Computed values

When cubic AlSr2AsO6 (space group Fm-3m, No. 225) (uniaxial strain ∥ [111]: -1%) is calculated with PBEsol (remark: without LO-TO splitting), the highest zone-center phonon frequency is 798 cm⁻¹.